[r2SCAN] ferroelectric lithium niobate (R3c), Mn_Nb: unpaired electrons (charge +2) = 0.0, unpaired electrons (charge +1) = 1, unpaired electrons (charge 0) = 2, unpaired electrons (charge -1) = 3, unpaired electrons (charge -2) = 4, unpaired electrons (charge -3) = 5
[B3LYP-D4/C-PCM] first-formed intermediate in the aqueous reaction of H3PO4 with the AlN model cluster AlCl2(H2O)-NH2 that cleaves the aluminum–nitrogen bond, 3 further explicit waters, etchant at 1 mol/L, a path on which the metal first binds the new group; at this point: with the bond whole and a new group other than water on the metal: Al-N distance (bond to the leaving group) = 1.998 Å
[G0W0@ωB97X-D3(BJ)//ωB97X-D3(BJ)] gaseous CrO2(NH2)2, name: diamidodioxochromium (remark: not checked against measurements; a structure keeps a stray imaginary mode): binding energy of occupied level 1 (counted from the highest, with levels of like energy grouped) = 9.5 eV, binding energy of occupied level 2 (counted from the highest, with levels of like energy grouped) = 11.3 eV, binding energy of occupied level 3 (counted from the highest, with levels of like energy grouped) = 11.4 eV, binding energy of occupied level 4 (counted from the highest, with levels of like energy grouped) = 12.5 eV, binding energy of occupied level 5 (counted from the highest, with levels of like energy grouped) = 13.3 eV, binding energy of occupied level 6 (counted from the highest, with levels of like energy grouped) = 13.9 eV
[PBEsol] hydroxylated α-cristobalite SiO2(101) (single silanols, 4.9 OH/nm²), band of the bend of OH bonded to Hf and Si (one mode per cell) at the reacting site after the step O-HfI3* + H → O-HfI2* + HI (earlier: HfI4 binds at O-H and loses I as HI), A_cell = 1.6 nm² (remark: not checked against measurements; the product may have lower forms): infrared intensity (per cell, field normal to the surface) = 92 km/mol
[optB88-vdW//rev-vdW-DF2] atomic H adsorbed on Al-terminated θ-CuAl2(001) precovered with 2.2 Me-amd per nm², 1.83 nm² cell, Me-amd: N,N'-dimethylacetamidinate (remark: the same calculation in rev-vdW-DF2 missed its lab check on clean surfaces; the layer has a lower arrangement that the search missed; the clean surface's cell may differ in width): change in adsorption energy from the clean surface (positive if weaker) = -0.19 eV
[harmonic transition-state theory on rev-vdW-DF2] surface step chd* → cyclo[CH2CHCHCHCHCH]* + H* on the Mo(110) surface carrying 2.7 preadsorbed CH2CHCH2 per nm², 1.12 nm² cell, chd: 1,3-cyclohexadiene (remark: this method missed its lab check on clean surfaces' barriers; the layer rearranges into a higher form than its reference, and a lower one may exist; may be too fast, as any rise to the separated fragments isn't counted): log10 of the forward rate constant in s⁻¹ (200 °C) = 12.5, log10 of the forward rate constant in s⁻¹ (300 °C) = 12.6, log10 of the forward rate constant in s⁻¹ (400 °C) = 12.7
[optB88-vdW//rev-vdW-DF2] CH3CH2I(ads) → CH3CHI(ads) + H(ads) on Rh(111) with 1.3 nm⁻² of preadsorbed hexafluoroacetylacetonate, 1.57 nm² cell, hfac: hexafluoroacetylacetonate (remark: not checked against measurements): reaction energy (each species adsorbed separately) = 0.04 eV
[PBEsol on rescaled r2SCAN geometries (VASP)] SiC (P63mc), interstitial Na at the triple Shockley stacking fault (5,3) on (0001), 4H polytype, Zhdanov numbers counted towards the Si face, charge +1 (remark: not checked against measurements; uncertain by about 0.01 eV from the potential step across the fault): segregation energy (on the lowest site near the fault's middle, negative if bound, from the side of the polar fault on which the guest's energy is lower) = 0.189 eV
[PBE0-D3(BJ)/SMD//B3LYP-D4 with no outer waters] aqueous conversion of [Pt(C5H7O2)(OH)3(H2O)2] (octahedral, singlet, ligand bound by 1 C) to [Pt(C5H7O2)(OH)3(H2O)] (octahedral, singlet, ligand bound by 2 carbonyl O), balanced by liquid water; ligand, in any protonation state: acetylacetonate (remark: not checked against measurements): standard Gibbs energy change at 25 °C = -25.0 kJ/mol
[HSE06 on r2SCAN geometries] amorphous InZnO_x (In/Zn = 2/1), O atom (bonded to 4 In; 3.62 Å from the defect) at interstitial H (charge +1; as a hydroxyl; nearest metals Zn at 2.4 Å, In at 2.6 Å, In at 2.8 Å, In at 2.9 Å and In at 3.0 Å) (remark: such values missed their lab check; a learned potential made the glass; the structure isn't a minimum in HSE06): quadrupole coupling C_Q of ¹⁷O = 4.74 MHz
[optB86b-vdW] a bilayer of GaSe-type GaInS2 (S-In-Ga-S from the bottom) on GaSe-type GaInS2 (S-Ga-In-S from the bottom) in AbbA CbbC stacking, sites lettered from the bottom, anions in capitals (remark: not checked against measurements): energy relative to AbbA BaaB stacking = 1.58 meV per unit cell, interlayer spacing between the facing atomic planes = 3.000 Å, interlayer shear mode of rigid layers = 14.7 cm-1, interlayer breathing mode of rigid layers = 26.8 cm-1
[G0W0@ωB97X-D3(BJ)//ωB97X-D3(BJ)] gaseous TaCl3(OiPr), name: trichloro(isopropoxo)tantalum (remark: not checked against measurements): binding energy of occupied level 19 (counted from the highest, with levels of like energy grouped) = 23.2 eV, binding energy of occupied level 20 (counted from the highest, with levels of like energy grouped) = 24.5 eV, binding energy of occupied level 21 (counted from the highest, with levels of like energy grouped) = 25.1 eV, binding energy of occupied level 22 (counted from the highest, with levels of like energy grouped) = 31.2 eV
[rev-vdW-DF2] bare Ni(111), ordered monolayer of the carboxylic acid C9H18O2 (R-COOH → RCOO* + ½ H2, R = octyl), 5.5 molecules per nm², 2 per cell (remark: this kind of calculation missed its lab check; such changes were mostly too negative): change in work function on coating = -1.55 eV
[CCSD(T)//ωB97X-D3(BJ)] the gas-phase ligand exchange ZrCl4 + GeH4 → ZrHCl3 + GeH3Cl (remark: not checked against measurements; its basis overbinds saddles with such heavy atoms, so the barrier is probably too low): activation enthalpy at 298 K (from separated reactants, singlet path) = 141.4 kJ/mol
[HSE06] wurtzite AlN (P63mc), Ca on Al's site next to Ge on Al's site, charge -1, spin 1/2, about C1 symmetry, nucleus: Al with 4 N at 1.88 to 1.90 Å, 5.15 Å from the atom with the most spin (remark: this charge is never the stable one; the isotropic part lacks core polarization): principal ²⁷Al hyperfine value (smallest in size) = 14.0 MHz, principal ²⁷Al hyperfine value (middle in size) = 14.1 MHz, principal ²⁷Al hyperfine value (largest in size) = 15.6 MHz
[LAK on r2SCAN geometries] amorphous GaZnO_x (Ga/Zn = 2/1), Zn atom (bonded to 4 O; 3.74 Å from the defect) at interstitial H (charge +1; as a hydroxyl; nearest metals Ga at 2.4 Å, Zn at 2.5 Å, Ga at 2.6 Å, Ga at 3.0 Å and Ga at 3.1 Å) (remark: such values missed their lab check; a learned potential made the glass; the sign means little, as η is near 1): quadrupole coupling C_Q of ⁶⁷Zn = 10.7 MHz